Computed values

C_Si substitutional defect at the (111) twin boundary of MnP-type NiSi, solute concentration per unit boundary area: 0.88 nm⁻² | r²SCAN | shortest C-Si distance 1.90 Å | shortest C-Ni distance 2.04 Å | expansion normal to the boundary, relative to the clean one -0.08 Å